Crystal  Symmetry  Functional  Result
PaOS  P4/nmm  time-dependent LDA  main EELS peak energy (TDDFT) 31.4 eV
As1 Ga1 O4  I4̄, No. 82  r2SCAN meta-GGA  m_e* 0.51 mₑ
Cl6 Mg1 Te1  P3̄1c, No. 163  r²SCAN+rVV10  formation energy -1.3 eV atom⁻¹
perovskite CaNiH₃  -  r2SCAN meta-GGA  resistivity ρ at 300 K 3 μΩ cm
Pd2 Ti1  Immm, No. 71  r2SCAN meta-GGA  crystal density 9.51 g/cm^3; energy above the convex hull of competing phases -11 meV atom⁻¹; atomisation energy per atom 4.94 eV atom⁻¹; total density of states (TDOS) at E_F 0.46 per eV per atom
Bi1 Cl1 O2 Sr1  Cmcm, No. 63  r2SCAN meta-GGA  highest principal lattice thermal conductivity (LTC) at 300 K from an r2SCAN phonon BTE calculation 5.02 W/m·K; phonon mean free path at 50% cumulative lattice thermal conductivity at 300 K (BTE, r2SCAN) 11.4 nm; average LTC at 300 K excluding isotope scattering, from r2SCAN Boltzmann transport calculations 3.05 W/m·K; r2SCAN BTE 4ph share of heat-carrying phonon scattering at T = 300 K 12 %
Zn1 Zr2  I4/mmm, No. 139  DFT (PBEsol)  mean atomic volume 20 Å3/atom
Cs2 In2 Mg4 P3  I4/mmm, No. 139  r²SCAN+rVV10  B_0 28 GPa; shear modulus G 8 GPa; Young's modulus of elasticity 23 GPa
Ba1 Hg2 Tl2  P4/nmm, No. 129  DFT (PBEsol)  crystal density 10.55 g/cm^3; total density of states (TDOS) at E_F 0.48 per eV per atom
Hf1 Li4 N4 Ti1  P2/m, No. 10  r2SCAN meta-GGA  effective hole mass m_h* along the direction of largest mass 3.80 mₑ; energy separation to the next band at the valence band maximum 0.02 eV; minimum interband spacing to the next-higher band over near-edge electron states 0.23 eV; minimum splitting between the top two valence bands near the VBM 0.00 eV
antiperovskite Ba3SnO  Pm-3m  r2SCAN meta-GGA  crystal density 5.55 g/cm^3; energy above the convex hull of competing phases -58 meV atom⁻¹; atomisation energy per atom 4.07 eV atom⁻¹; total density of states (TDOS) at E_F 0.02 per eV per atom
Na1 P2 S6 Sb1  P2₁, No. 4  r2SCAN meta-GGA  static relative permittivity 14
Ir4 Li1 Re1 Zn2  P6̄m2, No. 187  DFT (PBEsol)  square-wire resistivity ρ (w = 8 nm, T = 300 K) 15.8 μΩ cm
B2 Ca1 N1 Ni2  I4/mmm, No. 139  DFT (PBEsol)  minimum eigenvalue of the electron-phonon resistivity tensor ρ_e-ph at 300 K 24.01 μΩ cm; maximum-to-minimum directional resistivity ratio 1.22; phonon-limited electrical resistivity at 77 K from the Ziman formula 2.04 μΩ cm; temperature coefficient of resistivity (TCR) due to electron-phonon scattering at 300 K 0.452 % per K; Drude scattering time τ at 300 K 8.4 fs; Drude plasma frequency ω_p from PBEsol 4.77 eV
Na2Li3Hg2Bi5  I4mm  r²SCAN+rVV10, from the optical spectrum  intraband plasma frequency 6.82 eV
Br3 I3 Na1  P1̄, No. 2  r²SCAN+rVV10  computed band-gap energy 1.2 eV